Simulation summary

Calculations on BaSrNb4O12 (P2/m) with TM (remark: doubtful: it includes the strain energy of another functional's geometry) yield an E_mix (ref. BaNb2O6 and SrNb2O6, both Pbam) of 2.940 meV per atom.